First-principles data

hexagonal B$_{24}$Nb$_{10}$TiV (space group P$\bar{6}$m2, no. 187) was studied in r2SCAN, where its maximum magnetic moment on an individual atom equals 0.83 Bohr magnetons, its net magnetization equals 0.00 T, its unsigned degree of spin polarisation at E$_F$ equals 0.00 % and its magnetic energy difference ΔE = E$_{other}$ − E$_{FM}$ (lowest-energy other order) equals -12 meV per magnetic atom.

Mn2Fe2BAs2 (space group I4/m) was studied in r2SCAN, where its maximum magnetic moment on an individual atom equals 2.95 Bohr magnetons, its net magnetization equals 1.36 T, its unsigned degree of spin polarisation at E$_F$ equals 7 % and its magnetic energy difference ΔE = E$_{other}$ − E$_{FM}$ (lowest-energy other order) equals 86.4 meV per magnetic atom.